First-principles data

Formula; System; Functional; Remark; Binding energy (positive if bound) relative to interstitial H 7.0 Å into the 4H-SiC (Fermi level at the VBM of 4H-SiC) [eV]; Binding energy (positive if bound) relative to interstitial H 7.0 Å into the 4H-SiC (Fermi level at mid-gap of 4H-SiC) [eV]
carbon substituting for silicon with added hydrogen close to the interface of SiO2 with the (0001) and (000-1) faces of 4H-SiC; 3.2 Å into the 4H-SiC from interface 1, the Si face, (0001), of 4H-SiC against SiO2; HSE; "one site in one model; the passivant doesn't stay bonded at the defect; not checked against measurements"; 1.93; 1.99